Computed values

Crystal; Case; Method; Remark; Result
amorphous HfO2 surface bearing 6.7 OH groups per nm²; reaction Ge2H6 → GeH3* + GeH3*, 1.19 nm² surface unit cell, gas-phase pressure of 10 Pa; transition-state theory on rev-vdW-DF2//r²SCAN+rVV10; "this method missed its lab check on sticking probabilities; a lower path may exist; one patch of a glass that a learned potential made; the product can fall back, so it assumes a further step that takes 1 s; with estimated vibrations"; "log₁₀ of the net reaction rate per surface site (s⁻¹) at 150 °C, side reactions ignored -15.1; log₁₀ of the net reaction rate per surface site (s⁻¹) at 250 °C, side reactions ignored -14.7; log₁₀ of the net reaction rate per surface site (s⁻¹) at 350 °C, side reactions ignored -14.5; log₁₀ of the net reaction rate per surface site (s⁻¹) at 450 °C, side reactions ignored -14.3"
bare TiN(100); "reaction [C8H17S]* + Ru(EtCp)2 → EtCp* + [C8H17S]Ru(EtCp) (Ru(EtCp)2 = bis(ethylcyclopentadienyl)ruthenium) at a full inhibitor layer of 1-octanethiol (bound by OctSH → C8H17S* + ½ H2; 5.6 per nm²), less one molecule per cell,, 1.78 nm² cell, gas at 10 Pa"; transition-state theory on optB88-vdW//r²SCAN+rVV10; "not checked against measurements; from a constrained structure, not a true saddle; the final products' energy is unknown; the reference layer relaxed to a lower form; with estimated vibrations"; "log₁₀ of the net reaction rate per surface site (s⁻¹) at 150 °C, side reactions ignored -87.6; log₁₀ of the net reaction rate per surface site (s⁻¹) at 250 °C, side reactions ignored -71.1; log₁₀ of the net reaction rate per surface site (s⁻¹) at 350 °C, side reactions ignored -59.8"
clean (110) surface of tungsten; "reaction [C3H5O]* + MoCl5 → Cl* + [C3H5O]MoCl4 at a full inhibitor layer of acetone (bound by acetone → C3H5O* + ½ H2; 4.7 per nm²), 1.48 nm² surface unit cell, gas-phase pressure of 10 Pa"; transition-state theory on r²SCAN+rVV10; "not checked against measurements; each molecule is taken to wait as the bound ion; from a constrained structure, not a true saddle; the adsorbed precursor is ionized, so this holds only at about one per cell; the top may be a constrained point on the way into the layer; with estimated vibrations"; "log₁₀ of the net reaction rate per surface site (s⁻¹) at 250 °C, side reactions ignored 0.3; log₁₀ of the net reaction rate per surface site (s⁻¹) at 400 °C, side reactions ignored 2.8; log₁₀ of the net reaction rate per surface site (s⁻¹) at 550 °C, side reactions ignored 2.9"
clean (0001) surface of ruthenium; "reaction Hf(MeCp)2Me2 → Hf(MeCp)Me2* + MeCp* (Hf(MeCp)2Me2 = dimethylbis(methylcyclopentadienyl)hafnium) at a full inhibitor layer of aniline (bound by aniline → C6H6N* + ½ H2; 1.9 per nm²), 1.57 nm² surface unit cell, gas-phase pressure of 10 Pa"; transition-state theory on r²SCAN+rVV10; "not checked against measurements; from a constrained structure, not a true saddle; other bonds change too; the product can fall back, so it assumes a further step that takes 1 s; with estimated vibrations"; "log₁₀ of the net reaction rate per surface site (s⁻¹) at 150 °C, side reactions ignored -10.3; log₁₀ of the net reaction rate per surface site (s⁻¹) at 250 °C, side reactions ignored -11.2; log₁₀ of the net reaction rate per surface site (s⁻¹) at 350 °C, side reactions ignored -11.8"
amorphous SiO2 surface bearing 4.1 OH groups per nm²; "reaction O-H* + Hf(NMe2)4 → O-Hf(NMe2)3* + HNMe2 (Hf(NMe2)4 = tetrakis(dimethylamido)hafnium) at a full inhibitor layer of (dimethylamino)dimethyl(octyl)silane (bound by SiMe2(nOct)(NMe2) + H* → SiC10H23* + C2H7N; 2.8 per nm²), less one molecule per cell,, 1.45 nm² surface unit cell, gas-phase pressure of 10 Pa"; transition-state theory on optB88-vdW//r²SCAN+rVV10; "not checked against measurements; one patch of a glass that a learned potential made; the reference layer relaxed to a lower form; the slab has a lower form; with estimated vibrations"; "log₁₀ of the net reaction rate per surface site (s⁻¹) at 150 °C, side reactions ignored -1.0; log₁₀ of the net reaction rate per surface site (s⁻¹) at 250 °C, side reactions ignored -2.1; log₁₀ of the net reaction rate per surface site (s⁻¹) at 350 °C, side reactions ignored -2.7"
clean (111) surface of copper; "reaction [C4H9S]* + TiBr4 → Br* + [C4H9S]TiBr3 at a full inhibitor layer of butanethiol (bound by BuSH → C4H9S* + ½ H2; 6.1 per nm²), less one molecule per cell,, 1.48 nm² surface unit cell, gas-phase pressure of 10 Pa"; transition-state theory on optB88-vdW//r²SCAN+rVV10; "not checked against measurements; from a constrained structure, not a true saddle; the top may be a constrained point on the way into the layer; with estimated vibrations"; "log₁₀ of the net reaction rate per surface site (s⁻¹) at 250 °C, side reactions ignored -5.3; log₁₀ of the net reaction rate per surface site (s⁻¹) at 400 °C, side reactions ignored -4.1; log₁₀ of the net reaction rate per surface site (s⁻¹) at 550 °C, side reactions ignored -3.4"